Calculated properties

Q: What does GGA-PBEsol give for the band of the rock of CH3 bonded to C (mixed with the rock of CH2 bonded to C and N; the 4th highest in wavenumber of 7 such; 3 modes per cell) at the reacting site after the step O-H* + Hf(NEt2)4 → O-Hf(NEt2)3* + HNEt2 on low-cristobalite SiO₂(101) (single-silanol coverage: 4.9 nm⁻²) (lateral cell size 1.6 nm²) (remark: such values missed their lab check in r2SCAN+rVV10; the product may have lower forms)?
A: The ω_harm (intensity-weighted mean) is 749 cm-1.